Relaxed structures from a DFT study of the reaction AlMe3 → AlMe2* + Me* (dissociative adsorption) on bare InAs(110)

They can include metastable forms and reference structures, such as a clean host or a free molecule. Learned potentials proposed many of the starting structures, and made any amorphous part.

A slab (AlAs30C3H9In30), relaxed in r2SCAN+rVV10 with the first 24 atoms held:
73
Lattice="12.9027 0 0 0 12.1648 0 0 0 27.5" pbc="T T F"
As 2.15 1.718 6.001
As 6.451 1.719 6
As 10.752 1.718 6.001
As 2.151 7.801 6
As 6.451 7.801 6
As 10.752 7.801 6
In 0 0.429 6.723
In 4.301 0.43 6.723
In 8.601 0.43 6.723
In 0 6.512 6.723
In 4.301 6.512 6.723
In 8.602 6.512 6.723
In 2.15 3.001 8.326
In 6.451 3 8.326
In 10.753 3.001 8.326
In 2.151 9.083 8.326
In 6.451 9.083 8.326
In 10.752 9.083 8.326
As 0 4.536 8.421
As 4.301 4.535 8.42
As 8.602 4.535 8.42
As 0 10.617 8.421
As 4.301 10.618 8.421
As 8.602 10.618 8.421
As 2.144 1.545 10.565
As 6.451 1.531 10.553
As 10.759 1.544 10.564
In 0 6.074 10.572
In 4.298 6.097 10.552
In 8.605 6.098 10.55
As 2.144 7.635 10.567
As 6.451 7.641 10.563
As 10.76 7.635 10.566
In 0 12.145 10.575
In 4.29 12.158 10.564
In 8.612 12.158 10.564
In 6.453 3.053 12.726
As 0 4.536 12.723
As 4.296 4.566 12.683
As 8.609 4.567 12.681
As -0.001 10.596 12.718
As 4.3 10.597 12.697
As 8.604 10.595 12.696
In 2.163 3.016 12.786
In 10.741 3.016 12.784
In 10.75 9.047 12.831
In 2.153 9.05 12.83
In 6.452 9.053 12.828
In 0 0.423 14.39
In 4.205 0.382 14.4
In 8.7 0.381 14.398
In 0 6.504 14.442
In 4.307 6.423 14.547
In 8.596 6.414 14.554
As 6.453 1.597 14.97
As 2.129 1.742 15.135
As 10.773 1.743 15.134
As 6.452 7.803 15.129
As 2.152 7.783 15.157
As 10.75 7.781 15.158
H 8.315 4.236 15.547
H 4.59 4.237 15.563
C 4.816 4.369 16.631
C 8.09 4.388 16.612
H 7.815 5.43 16.826
H 5.065 5.414 16.862
Al 6.459 3.273 16.994
H 3.912 4.101 17.181
H 8.997 4.146 17.169
H 5.602 1.451 18.608
H 7.363 1.457 18.588
C 6.48 2.102 18.567
H 6.49 2.684 19.494

A slab (AlAs30C3H9In30), relaxed in r2SCAN+rVV10 with the first 24 atoms held:
73
Lattice="12.9027 0 0 0 12.1648 0 0 0 27.5" pbc="T T F"
As 2.15 1.718 6.001
As 6.451 1.719 6
As 10.752 1.718 6.001
As 2.151 7.801 6
As 6.451 7.801 6
As 10.752 7.801 6
In 0 0.429 6.723
In 4.301 0.43 6.723
In 8.601 0.43 6.723
In 0 6.512 6.723
In 4.301 6.512 6.723
In 8.602 6.512 6.723
In 2.15 3.001 8.326
In 6.451 3 8.326
In 10.753 3.001 8.326
In 2.151 9.083 8.326
In 6.451 9.083 8.326
In 10.752 9.083 8.326
As 0 4.536 8.421
As 4.301 4.535 8.42
As 8.602 4.535 8.42
As 0 10.617 8.421
As 4.301 10.618 8.421
As 8.602 10.618 8.421
In 4.287 0.001 10.559
As 6.453 1.531 10.553
As 10.761 1.545 10.564
As 2.142 1.551 10.568
In 0 6.072 10.573
In 4.302 6.09 10.559
In 8.606 6.094 10.552
As 2.146 7.629 10.565
As 6.452 7.639 10.561
As 10.76 7.633 10.566
In 0.001 12.146 10.575
In 8.614 12.159 10.562
In 6.465 3.053 12.725
As 0.002 4.536 12.727
As 4.305 4.565 12.703
As 8.615 4.576 12.685
As 4.294 10.598 12.682
As 8.606 10.592 12.692
As 12.896 10.592 12.714
In 2.166 3.018 12.795
In 10.739 3.018 12.784
In 10.746 9.038 12.834
In 2.15 9.053 12.822
In 6.449 9.058 12.821
In 0.002 0.416 14.387
In 4.195 0.372 14.392
In 8.7 0.373 14.398
In 0.003 6.505 14.444
In 4.318 6.461 14.525
In 8.6 6.409 14.582
As 6.447 1.58 14.962
As 2.127 1.735 15.139
As 10.774 1.734 15.129
As 6.456 7.833 15.126
As 2.154 7.791 15.153
As 10.755 7.781 15.168
H 7.415 4.716 15.482
H 4.529 4.237 15.662
H 8.896 3.999 16.244
C 7.922 4.456 16.42
C 4.766 4.274 16.736
Al 6.439 3.211 17.003
H 4.968 5.311 17.036
H 7.972 5.307 17.105
H 3.867 3.945 17.26
H 7.629 1.516 18.538
C 6.689 2.075 18.578
H 5.882 1.345 18.692
H 6.71 2.672 19.495

A slab (AlAs30C3H9In30), relaxed in r2SCAN+rVV10 with the first 24 atoms held:
73
Lattice="12.9027 0 0 0 12.1648 0 0 0 27.5" pbc="T T F"
As 2.15 1.718 6.001
As 6.451 1.719 6
As 10.752 1.718 6.001
As 2.151 7.801 6
As 6.451 7.801 6
As 10.752 7.801 6
In 0 0.429 6.723
In 4.301 0.43 6.723
In 8.601 0.43 6.723
In 0 6.512 6.723
In 4.301 6.512 6.723
In 8.602 6.512 6.723
In 2.15 3.001 8.326
In 6.451 3 8.326
In 10.753 3.001 8.326
In 2.151 9.083 8.326
In 6.451 9.083 8.326
In 10.752 9.083 8.326
As 0 4.536 8.421
As 4.301 4.535 8.42
As 8.602 4.535 8.42
As 0 10.617 8.421
As 4.301 10.618 8.421
As 8.602 10.618 8.421
As 6.452 1.526 10.547
As 2.146 1.546 10.561
As 10.755 1.545 10.564
In 0 6.079 10.564
In 4.294 6.092 10.554
In 8.609 6.08 10.564
As 2.145 7.639 10.565
As 6.455 7.629 10.565
As 10.756 7.634 10.565
In 0 12.154 10.57
In 4.288 12.158 10.566
In 8.614 12.151 10.571
In 6.416 3.054 12.708
As 0.002 4.531 12.702
As 4.263 4.549 12.697
As 8.606 4.526 12.704
As 0.009 10.621 12.723
As 4.31 10.63 12.699
As 8.604 10.61 12.711
In 2.141 2.976 12.808
In 10.76 2.993 12.803
In 2.166 9.091 12.803
In 6.445 9.081 12.802
In 10.76 9.086 12.804
In 0.03 0.434 14.426
In 8.643 0.41 14.424
In -0.001 6.508 14.396
In 4.295 6.512 14.406
In 8.609 6.504 14.399
In 4.302 0.307 14.554
As 6.489 1.773 15.03
As 2.176 1.73 15.134
As 10.779 1.724 15.134
As 2.145 7.799 15.128
As 6.455 7.78 15.123
As 10.753 7.795 15.127
H 4.512 10.108 15.899
H 7.841 10.562 16.082
C 4.451 10.947 16.596
H 3.402 11.207 16.756
Al 6.022 0.047 17.009
C 7.702 11.173 16.985
H 8.593 11.796 17.14
H 4.754 10.496 17.559
H 7.712 10.445 17.806
H 4.638 1.807 18.265
C 5.539 1.228 18.486
H 6.334 1.941 18.714
H 5.339 0.658 19.401

A slab (AlAs30C3H9In30), relaxed in r2SCAN+rVV10 with the first 24 atoms held:
73
Lattice="12.9027 0 0 0 12.1648 0 0 0 27.5" pbc="T T F"
As 2.15 1.718 6.001
As 6.451 1.719 6
As 10.752 1.718 6.001
As 2.15 7.801 6
As 6.451 7.801 6
As 10.752 7.801 6
In 0 0.429 6.724
In 4.301 0.43 6.723
In 8.601 0.43 6.723
In 0 6.512 6.722
In 4.301 6.512 6.723
In 8.602 6.512 6.723
In 2.15 3.001 8.326
In 6.451 3 8.326
In 10.753 3.001 8.326
In 2.151 9.083 8.326
In 6.451 9.083 8.326
In 10.752 9.083 8.326
As 0 4.536 8.421
As 4.301 4.535 8.42
As 8.602 4.535 8.42
As 0 10.617 8.421
As 4.301 10.618 8.421
As 8.602 10.618 8.421
As 2.157 1.545 10.565
As 6.444 1.545 10.566
As 10.752 1.531 10.553
In 0.002 6.099 10.551
In 4.301 6.073 10.571
In 8.599 6.096 10.552
As 2.158 7.635 10.567
As 6.444 7.634 10.566
As 10.751 7.642 10.564
In 4.3 12.147 10.575
In 0.011 12.159 10.564
In 8.591 12.159 10.564
In 10.753 3.053 12.726
As 4.301 4.534 12.722
As 0.006 4.57 12.681
As 8.597 4.568 12.685
As 0.002 10.595 12.696
As 4.3 10.596 12.717
As 8.6 10.595 12.695
In 2.136 3.017 12.787
In 6.465 3.017 12.788
In 2.149 9.048 12.832
In 6.453 9.049 12.829
In 10.752 9.051 12.83
In 0.097 0.38 14.399
In 4.3 0.423 14.39
In 8.503 0.379 14.398
In 4.302 6.502 14.44
In 8.607 6.422 14.551
In 12.899 6.42 14.554
As 10.751 1.594 14.97
As 2.171 1.742 15.135
As 6.43 1.741 15.136
As 10.753 7.804 15.133
As 2.151 7.781 15.159
As 6.452 7.782 15.158
H 12.534 4.271 15.531
H 8.894 4.238 15.558
C 9.114 4.373 16.627
C 12.371 4.38 16.613
H 9.38 5.414 16.854
H 12.119 5.415 16.881
Al 10.747 3.262 16.998
H 0.4 4.102 17.108
H 8.204 4.119 17.174
H 9.879 1.443 18.609
H 11.641 1.452 18.604
C 10.757 2.095 18.572
H 10.757 2.682 19.497

A slab (AlAs30C3H9In30), relaxed in r2SCAN+rVV10 with the first 24 atoms held:
73
Lattice="12.9027 0 0 0 12.1648 0 0 0 27.5" pbc="T T F"
As 2.15 1.718 6.001
As 6.451 1.719 6
As 10.752 1.718 6.001
As 2.151 7.801 6
As 6.451 7.801 6
As 10.752 7.801 6
In 0 0.429 6.723
In 4.301 0.43 6.723
In 8.601 0.43 6.723
In 0 6.512 6.723
In 4.301 6.512 6.723
In 8.602 6.512 6.723
In 2.15 3.001 8.326
In 6.451 3 8.326
In 10.753 3.001 8.326
In 2.151 9.083 8.326
In 6.451 9.083 8.326
In 10.752 9.083 8.326
As 0 4.536 8.421
As 4.301 4.535 8.42
As 8.602 4.535 8.42
As 0 10.617 8.421
As 4.301 10.618 8.421
As 8.602 10.618 8.421
In 8.595 0.02 10.522
In 8.6 6.111 10.543
As 6.416 7.612 10.547
As 10.787 7.611 10.543
As 2.155 1.547 10.56
As 6.441 1.548 10.562
As 10.756 1.545 10.561
In 0.025 6.057 10.579
In 4.277 6.057 10.577
As 2.15 7.652 10.589
In 4.293 12.147 10.597
In 0.011 12.162 10.575
As 8.578 10.409 12.49
In 10.711 3.061 12.745
As 0.024 4.5 12.725
As 4.304 4.511 12.736
As 8.593 4.607 12.69
In 2.18 2.931 12.83
In 6.49 3.025 12.772
In 10.818 9.041 12.781
In 6.314 9.056 12.779
In 2.2 9.15 12.816
As 0.002 10.669 12.757
As 4.302 10.751 12.807
In 8.582 0.148 14.151
In 0.01 6.507 14.389
In 4.291 6.509 14.415
In 0.075 0.444 14.523
In 8.6 6.532 14.466
As 6.578 1.573 14.979
As 10.594 1.582 14.976
In 4.221 0.048 15.065
As 2.145 7.807 15.117
As 6.428 7.824 15.123
As 10.779 7.821 15.123
As 2.179 1.781 15.199
H 9.478 4.673 15.966
H 7.679 4.776 16.126
Al 8.498 2.385 16.474
C 8.603 4.361 16.547
H 3.702 10.187 16.825
H 5.452 10.497 16.798
C 4.468 10.963 16.821
H 8.719 4.761 17.557
H 4.372 11.578 17.716
H 8.593 0.187 17.823
C 8.579 1.253 18.063
H 7.706 1.426 18.701
H 9.471 1.466 18.659

A slab (AlAs30C3H9In30), relaxed in r2SCAN+rVV10 with the first 24 atoms held:
73
Lattice="12.9027 0 0 0 12.1648 0 0 0 27.5" pbc="T T F"
As 2.15 1.718 6.001
As 6.451 1.719 6
As 10.752 1.718 6.001
As 2.151 7.801 6
As 6.451 7.801 6
As 10.752 7.801 6
In 0 0.429 6.723
In 4.301 0.43 6.723
In 8.601 0.43 6.723
In 0 6.512 6.723
In 4.301 6.512 6.723
In 8.602 6.512 6.723
In 2.15 3.001 8.326
In 6.451 3 8.326
In 10.753 3.001 8.326
In 2.151 9.083 8.326
In 6.451 9.083 8.326
In 10.752 9.083 8.326
As 0 4.536 8.421
As 4.301 4.535 8.42
As 8.602 4.535 8.42
As 0 10.617 8.421
As 4.301 10.618 8.421
As 8.602 10.618 8.421
In 8.596 0.02 10.522
In 8.6 6.111 10.543
As 6.415 7.612 10.547
As 10.787 7.611 10.543
As 2.155 1.547 10.56
As 6.441 1.548 10.561
As 10.757 1.545 10.562
In 0.025 6.057 10.579
In 4.276 6.057 10.576
As 2.15 7.652 10.589
In 4.293 12.147 10.597
In 0.011 12.162 10.575
As 8.579 10.408 12.489
In 10.711 3.062 12.745
As 0.025 4.501 12.726
As 4.304 4.511 12.735
As 8.592 4.607 12.69
In 2.18 2.932 12.83
In 6.489 3.024 12.772
In 10.819 9.04 12.781
In 6.313 9.057 12.779
In 2.202 9.151 12.817
As 0.003 10.669 12.757
As 4.302 10.752 12.808
In 8.582 0.147 14.15
In 0.012 6.508 14.39
In 4.293 6.509 14.414
In 0.075 0.445 14.521
In 8.601 6.532 14.467
As 6.575 1.569 14.978
As 10.592 1.582 14.976
In 4.221 0.042 15.072
As 2.147 7.808 15.119
As 6.429 7.825 15.123
As 10.78 7.821 15.123
As 2.18 1.78 15.198
H 9.479 4.674 15.977
H 7.677 4.771 16.112
Al 8.495 2.383 16.473
C 8.596 4.359 16.546
H 4.355 9.902 16.542
C 4.437 10.949 16.831
H 5.412 11.123 17.285
H 3.651 11.192 17.546
H 8.697 4.759 17.558
H 8.59 0.184 17.823
C 8.579 1.251 18.062
H 7.71 1.428 18.704
H 9.475 1.462 18.654

A slab (AlAs30C3H9In30), relaxed in r2SCAN+rVV10 with the first 24 atoms held:
73
Lattice="12.9027 0 0 0 12.1648 0 0 0 27.5" pbc="T T F"
As 2.15 1.718 6.001
As 6.451 1.719 6
As 10.752 1.718 6.001
As 2.151 7.801 6
As 6.451 7.801 6
As 10.752 7.801 6
In 0 0.429 6.723
In 4.301 0.43 6.723
In 8.601 0.43 6.723
In 0 6.512 6.723
In 4.301 6.512 6.723
In 8.602 6.512 6.723
In 2.15 3.001 8.326
In 6.451 3 8.326
In 10.753 3.001 8.326
In 2.151 9.083 8.326
In 6.451 9.083 8.326
In 10.752 9.083 8.326
As 0 4.536 8.421
As 4.301 4.535 8.42
As 8.602 4.535 8.42
As 0 10.617 8.421
As 4.301 10.618 8.421
As 8.602 10.618 8.421
In 8.596 0.021 10.522
In 8.6 6.112 10.542
As 6.415 7.612 10.546
As 10.788 7.611 10.543
As 2.155 1.548 10.561
As 6.441 1.549 10.563
As 10.757 1.545 10.562
In 0.025 6.056 10.579
In 4.277 6.056 10.578
As 2.15 7.651 10.589
In 4.293 12.147 10.597
In 0.012 12.162 10.575
As 8.579 10.407 12.488
In 10.711 3.061 12.745
As 0.025 4.5 12.726
As 4.306 4.511 12.738
As 8.594 4.609 12.689
In 2.181 2.932 12.831
In 6.493 3.024 12.775
In 10.819 9.04 12.78
In 6.313 9.056 12.778
In 2.2 9.151 12.816
As 0.002 10.669 12.758
As 4.301 10.751 12.807
In 8.581 0.145 14.15
In 0.011 6.507 14.389
In 4.292 6.511 14.416
In 0.074 0.447 14.522
In 8.6 6.532 14.468
As 6.579 1.569 14.981
As 10.59 1.582 14.976
In 4.219 0.047 15.064
As 2.145 7.808 15.118
As 6.428 7.826 15.122
As 10.78 7.821 15.122
As 2.179 1.782 15.199
H 9.491 4.68 15.997
H 7.683 4.758 16.06
Al 8.499 2.386 16.477
C 8.59 4.363 16.535
H 5.425 10.459 16.78
C 4.463 10.968 16.825
H 3.665 10.226 16.858
H 8.646 4.774 17.546
H 4.418 11.596 17.715
H 8.708 0.216 17.868
C 8.579 1.279 18.085
H 7.655 1.381 18.663
H 9.407 1.583 18.731

A slab (AlAs30C3H9In30), relaxed in r2SCAN+rVV10 with the first 24 atoms held:
73
Lattice="12.9027 0 0 0 12.1648 0 0 0 27.5" pbc="T T F"
As 2.15 1.718 6.001
As 6.451 1.719 6
As 10.752 1.718 6.001
As 2.15 7.801 6
As 6.451 7.801 6
As 10.752 7.801 6
In 0 0.429 6.724
In 4.301 0.43 6.723
In 8.601 0.43 6.723
In 0 6.512 6.722
In 4.301 6.512 6.723
In 8.602 6.512 6.723
In 2.15 3.001 8.326
In 6.451 3 8.326
In 10.753 3.001 8.326
In 2.151 9.083 8.326
In 6.451 9.083 8.326
In 10.752 9.083 8.326
As 0 4.536 8.421
As 4.301 4.535 8.42
As 8.602 4.535 8.42
As 0 10.617 8.421
As 4.301 10.618 8.421
As 8.602 10.618 8.421
As 6.446 1.496 10.515
As 2.148 1.539 10.553
As 10.759 1.542 10.564
In 0.001 6.074 10.567
In 4.299 6.091 10.557
In 8.601 6.093 10.558
As 2.144 7.632 10.56
As 6.451 7.645 10.576
As 10.758 7.634 10.564
In 0.004 12.148 10.575
In 4.274 12.133 10.595
In 8.621 12.146 10.572
In 6.427 3.022 12.65
As 0.041 4.516 12.696
As 4.281 4.538 12.698
As 8.602 4.526 12.687
As 0.014 10.613 12.725
As 8.588 10.6 12.719
In 2.18 2.928 12.817
In 10.776 3.022 12.777
In 2.193 9.091 12.788
In 6.383 9.103 12.82
In 10.761 9.086 12.798
As 4.284 10.687 12.768
In 0.043 0.433 14.416
In 8.757 0.417 14.385
In 0.005 6.495 14.383
In 4.288 6.499 14.423
In 8.611 6.502 14.389
As 6.401 1.475 14.829
In 4.085 12.142 14.989
As 10.814 1.759 15.134
As 2.141 7.795 15.117
As 6.456 7.773 15.121
As 10.759 7.784 15.114
As 2.139 1.746 15.156
H 4.017 4.041 16.119
H 9.06 4.071 16.079
Al 6.539 3.452 16.206
H 5.35 10.384 16.667
C 4.843 4.204 16.818
C 8.243 4.202 16.795
C 4.406 10.922 16.758
H 3.593 10.202 16.851
H 4.928 5.27 17.053
H 8.147 5.261 17.058
H 4.429 11.562 17.641
H 4.534 3.712 17.749
H 8.575 3.691 17.707
